DFT results

the PtRu2 (001) surface (space group Immm, orthorhombic) (16.3 Å thick film) was studied in DFT-PBEsol, where its DOS within ~0.2 eV of E_F equals 1.272 states/eV per atom. the rock-salt ZrN (001) surface (15.9 Å thick film) was studied in WC, where its DOS within ~0.2 eV of E_F equals 0.316 states/eV per atom. HfZr2N3 (space group I4/mmm) was studied in DFT-PBE, where its DOS within ~0.2 eV of E_F equals 0.315 states/eV per atom, its Hill-averaged shear modulus G_H equals 152.7 GPa, its modulus of elasticity (Hill average) equals 382.0 GPa, its elastic stiffness coefficient c11 equals 451.6 GPa, its elastic stiffness coefficient c12 equals 206.6 GPa and its elastic stiffness coefficient c13 equals 109.4 GPa. the Ta4N5 (001) surface (space group I4/m, tetragonal) (6.4 Å thick film) was studied in DFT-PBE, where its DOS within ~0.2 eV of E_F equals 0.324 states/eV per atom. Within DFT-PBEsol, the (11-20) surface of SrCu2Ga (space group R-3m) (8.5 Å film) is found to have a DOS within ~0.2 eV of E_F of 0.679 states/eV per atom. the ZrHfC2 (110) surface (space group P4/mmm, tetragonal) (4.7 Å thick film) was studied in PW91 (remark: doubtful), where its DOS within ~0.2 eV of E_F equals 0.080 states/eV per atom. Cu3InO2 (space group R-3m, rhombohedral) was studied in DFT-PBE (remark: doubtful), where its DOS within ~0.2 eV of E_F equals 0.043 states/eV per atom. the rock-salt ScN (110) surface (space group Fm-3m, cubic) (11.1 Å thick film) was studied in DFT-PBE, where its DOS within ~0.2 eV of E_F equals 0.062 states/eV per atom. Within DFT (LDA), the AlRh3 (0001) surface (space group P63/mmc, hexagonal) (4.3 Å thick film) (remark: doubtful) is found to have a DOS within ~0.2 eV of E_F of 1.713 states/eV per atom. Within optB88-vdW, a thin (001)-oriented layer of AlPt2Mg (thickness ≈ 10 Å, indices referred to the ordered cell, Zn substituted for the outermost Mg) (remark: doubtful) is found to have a DOS within ~0.2 eV of E_F of 0.417 states/eV per atom. Within DFT-PBEsol, the Ag (10-11) surface (space group R-3m, rhombohedral) (12.3 Å thick film) is found to have a DOS within ~0.2 eV of E_F of 0.267 states/eV per atom. Within DFT-PBEsol, a thin (110)-oriented layer of FeTiSb (roughly 8 Å in thickness, outermost Ti sites occupied by Zn) is found to have a DOS within ~0.2 eV of E_F of 0.912 states/eV per atom, a spin polarization near the Fermi level of -29.77 % and a largest single-site spin moment (m_max) of 1.164 Bohr magnetons. Within DFT (LDA), the Ga2ZrScGe2 (010) surface (space group Amm2, orthorhombic) (9.7 Å thick film) is found to have a DOS within ~0.2 eV of E_F of 0.471 states/eV per atom. Within DFT-PBEsol, the (11-20) surface of Cr2SbTe (space group P-6m2) (4.0 Å film) is found to have a DOS within ~0.2 eV of E_F of 0.608 states/eV per atom, a spin polarization near the Fermi level of 16.01 % and a largest single-site spin moment (m_max) of 3.148 Bohr magnetons. Within DFT-PBEsol, the L12-ordered Au3Cu (111) surface (9.2 Å thick film) (remark: doubtful) is found to have a DOS within ~0.2 eV of E_F of 0.302 states/eV per atom. The (001) surface of InBi (space group P4/nmm) (19.6 Å film) was studied in DFT-PBE (remark: doubtful), where its DOS within ~0.2 eV of E_F equals 0.334 states/eV per atom. Within PW91, the (001) surface of tetragonal WSi2 (space group I4/mmm) (3.9 Å film) is found to have a DOS within ~0.2 eV of E_F of 1.132 states/eV per atom. Within DFT-PBE, MnCoS2 (space group R-3m) is found to have a DOS within ~0.2 eV of E_F of 0.506 states/eV per atom, a ⟨v_F⟩ of 4.394 10⁵ m/s, a spin polarization near the Fermi level of 11.86 % and a largest single-site spin moment (m_max) of 3.911 Bohr magnetons. Au (space group Im-3m) was studied in DFT-PBEsol, where its DOS within ~0.2 eV of E_F equals 0.281 states/eV per atom and its ⟨v_F⟩ equals 14.09 10⁵ m/s. Within optB88-vdW, a thin (110)-oriented layer of ScS (roughly 11 Å in thickness, outermost Sc sites occupied by Lu) is found to have a DOS within ~0.2 eV of E_F of 0.589 states/eV per atom. Within DFT-PBEsol, a (010) slab of rammelsbergite (NiAs2) (11.5 Å thick film) is found to have a DOS within ~0.2 eV of E_F of 0.486 states/eV per atom. Within DFT-PBEsol, the Ti3Zr2N5 (001) surface (space group C2/m, monoclinic) (9.8 Å thick film) is found to have a DOS within ~0.2 eV of E_F of 0.426 states/eV per atom. the fluorite-type CoSi2 (111) surface (6.2 Å thick film) was studied in AM05, where its DOS within ~0.2 eV of E_F equals 0.563 states/eV per atom. Within DFT (r2SCAN), the TiZrSi2 (100) surface (space group Pmn21, orthorhombic) (5.6 Å thick film) is found to have a DOS within ~0.2 eV of E_F of 0.460 states/eV per atom. Within DFT (LDA), Re2Ni4GaAl (space group C2/m) is found to have a DOS within ~0.2 eV of E_F of 1.160 states/eV per atom. Within DFT-PBEsol, the (100) surface of HfTiN (space group Pmn21) (7.8 Å film) is found to have a DOS within ~0.2 eV of E_F of 0.825 states/eV per atom. Within DFT-PBE, the (001) surface of NbH (space group I4/mmm) (5.9 Å film) is found to have a DOS within ~0.2 eV of E_F of 0.983 states/eV per atom. Within DFT-PBE, the Rh (311) surface (space group Fm-3m, cubic) (17.1 Å thick film) is found to have a DOS within ~0.2 eV of E_F of 1.476 states/eV per atom. CoFeB (space group Fmmm, orthorhombic) was studied in LDA (VWN), where its DOS within ~0.2 eV of E_F equals 0.957 states/eV per atom, its spin polarization near the Fermi level equals -21.35 % and its largest single-site spin moment (m_max) equals 1.626 Bohr magnetons. Sc3Pb (space group I4/mmm) was studied in DFT-PBEsol, where its DOS within ~0.2 eV of E_F equals 1.407 states/eV per atom and its ⟨v_F⟩ equals 1.772 10⁵ m/s. Within DFT (r2SCAN), the MoTaCN (11-20) surface (space group P3m1, trigonal) (4.4 Å thick film) is found to have a DOS within ~0.2 eV of E_F of 0.361 states/eV per atom. the NiZrSi2 (100) surface (space group Pmn21, orthorhombic) (3.9 Å thick film) was studied in DFT-PBEsol, where its DOS within ~0.2 eV of E_F equals 0.440 states/eV per atom.